Calculated properties

Task: estimate the r2SCAN result for the Hf-Ga-Pb compound Hf5Ga4Pb (Cmcm).
Answer: density ρ 11.74 g/cm3, energy relative to the most stable decomposition products 73 meV atom⁻¹, cohesive energy 5.04 eV atom⁻¹ and N(EF) 0.48 per eV per atom

Q: What does r²SCAN+rVV10 give for cesium cadmium iodide (Cs2CdI4) (Cmc2_1)?
A: The ΔHf is -1.28 eV atom⁻¹.

Task: estimate the HSE06 result for cesium copper iodide (CsCuI3) (I4/mmm).
Answer: theoretical min. direct gap 0.75 eV

Q: What does r2SCAN give for strontium cobalt iron oxide (Sr3CoFeO7) (I4mm)?
A: The volume per atom is 12.1 Å3/atom.

Task: estimate the r2SCAN result for BaRhAs (P213).
Answer: magnetization M 0.00 μ_B/atom

Q: What does HSE06 give for thallium silver fluoride (TlAgF2) (P4/mmm)?
A: The theoretical band gap is 2.61 eV.

Task: estimate the r2SCAN result for MnRh2Al4 (R-3m).
Answer: magnetization M 0.00 μ_B/atom

Q: What does r2SCAN give for the Y-Mn-Ni compound YMnNi (P2_1/m)?
A: The volume per atom is 18.6 Å3/atom.

Q: What does r²SCAN+rVV10 give for RbSmSe2 (R-3m)?
A: The density ρ is 5.19 g/cm3 and the energy relative to the most stable decomposition products is -171 meV atom⁻¹.

Q: What does PBE give for antiperovskite InTm3N (remark: 4f moments left out)?
A: The magnetization M is 0.00 μ_B/atom.

Q: What does r²SCANh give for NaMgN (P4/nmm)?
A: The volume per atom is 13.4 Å3/atom.

Q: What does PBE give for LiVCo2 (Fm-3m)?
A: The density ρ is 6.68 g/cm3, the energy relative to the most stable decomposition products is 97 meV atom⁻¹, the cohesive energy is 4.30 eV atom⁻¹ and the N(EF) is 0.26 per eV per atom.

Task: estimate the r2SCAN result for the Mn-Os compound Mn2Os (Pnma).
Answer: ΔHf -0.06 eV atom⁻¹

Q: What does r²SCAN+U+rVV10 give for calcium iron oxide (Ca7Fe2O10) (R-3m)?
A: The maximum magnetic moment on an individual atom is 3.69 Bohr magnetons, the spontaneous magnetization is 0.00 T and the energy by which FM order is favored over the best competing order is -125 meV per magnetic atom.

Q: What does r2SCAN give for vanadium chromium hydride (VCrH3) (Cm)?
A: The ΔHf is -0.10 eV atom⁻¹.

Task: estimate the PBEsol result for the Zr-V-Co compound ZrVCo (Pnma).
Answer: theoretical band gap 0.00 eV

Task: estimate the r²SCAN+rVV10 result for Mg2Na3PBr4 (R-3m).
Answer: volume per atom 25.3 Å3/atom

Q: What does r²SCANh give for NaLiS (P-43m)?
A: The theoretical band gap is 4.31 eV.

Task: estimate the r²SCAN+rVV10 result for cesium sodium sulfide (CsNaS) (P4/nmm).
Answer: rigidity modulus 12.6 GPa and tensile modulus 32 GPa

Q: What does r2SCAN give for Li3Fe5S8 (P1)?
A: The density ρ is 2.95 g/cm3 and the cohesive energy is 4.06 eV atom⁻¹.

Task: estimate the r²SCAN+U+rVV10 result for rubidium manganese fluoride (Rb3Mn2F9) (R-3m) (remark: the magnetic order is undecided).
Answer: magnetization M 0.57 μ_B/atom

Task: estimate the r²SCAN+U result for silver cobalt fluoride (AgCoF4) (Cmcm).
Answer: theoretical band gap 1.55 eV

Q: What does r2SCAN give for lithium nickel copper germanide (Li3NiCu5Ge3) (P3m1)?
A: The ΔHf is -0.19 eV atom⁻¹.

Task: estimate the r2SCAN result for the Mg-Ni-Sn compound Mg2NiSn (P6_3/mmc).
Answer: theoretical band gap 0.00 eV